Ba2RuZnO6 in Fm-3m, -1% uniaxial strain along [111] by r2SCAN meta-GGA (remark: not the ground state) => lattice constant a 8.055 Å, mass density 6.827 g/cc, mean nearest-neighbour (NN) spacing 2.125 Å, shortest center-to-vertex distance in the O coordination polyhedron 1.926 Å, longest O–X distance (X = first-shell neighbor) 2.101 Å, average transverse strain 0.256 %
triclinic AuAlSeS in P-1, No. 2 by r2SCAN meta-GGA => cell volume per atom 20.5 Å3/atom
NaCdBi in F-43m by LC-ωPBE => theoretical lowest direct band-gap energy E_dir 2.956 eV
In5GaP2Sb4 in Cm by DFT (PBEsol) => polycrystalline shear wave velocity 2.113 km/s, Debye temperature derived from elastic moduli 225.2 K
hexagonal CdV4GaC2 in P-6m2, No. 187 by PET-OMAD-S (machine-learned potential) => formation energy from the elements -0.48 eV per atom
trigonal InGa3Te3S in P3m1, No. 156, +2% biaxial strain in the (0001) plane, other dimensions held by PBEsol+D3(BJ) => theoretical electronic band gap 0.32 eV
gamma-TiAl in P4/mmm, +2.4% shear strain between [001] and [110] by OFR2 => DOS within ~0.2 eV of EF 0.852 states/eV per atom, Fermi velocity averaged over the Fermi surface 3.826 10⁵ m/s, E(ε) − E(0) 3.540 meV/atom, shear stress 2.961 GPa
triclinic NbIO4F2 in P1, No. 1 by rVV10 => bulk elastic modulus 28 GPa
VCrSe4 in P2/m by r2SCAN meta-GGA => net magnetization 0.55 Bohr magnetons per atom
AuSiAs in R3m by DFT (PBEsol) (remark: doubtful) => total (electronic + ionic) dielectric constant 14.2
LiZrBi in P4/nmm by MACE-MPA-0 (machine-learned potential) => frequency of the lowest Γ-point optical mode (negative values denote imaginary frequencies) 56.15 1/cm
tetragonal SrRh2B2N in I4/mmm, No. 139 by SevenNet-l3i5 (machine-learned potential) => formation energy from the elements -0.74 eV per atom
Pb4Mg3Se2Te5 in R3m by r2SCAN+SOC => theoretical electronic band gap 0.41 eV
rhombohedral Hg2Zn3SSe4 in R3m, No. 160 by GW (G₀W₀@r2SCAN) => theoretical electronic band gap 0.72 eV
rhombohedral KNaPb2Br6 in R3, No. 146, +2.4% uniaxial strain along [1-100] by r2SCAN meta-GGA => E(ε) − E(0) 0.791 meV/atom, uniaxial stress (+ tensile, − compressive) 0.298 GPa
rhombohedral NbTe2 in R3m, No. 160 by PBEsol+DMFT => max. long-lived d moment (PM state) 0.304 μ_B, highest instantaneous on-site magnetic moment of the d electrons 1.761 μ_B, quasiparticle mass renormalization 1.197